Ta3Nb3W4Mo4 in #38, Amm2 order with 33% unlike pairs
functional: PET-OMat-S (machine-learned potential)
volume: 17 Å³/atom

SbGa2NAs2 in Imm2
functional: DFT (PBEsol)
volume: 21 Å³/atom

Na2ScTiS4 in P2/m
functional: SevenNet-0 (machine-learned potential)
volume: 19 Å³/atom

TiGeSi2O8 in #6
functional: MACE-MPA-0 (machine-learned potential)
volume: 9 Å³/atom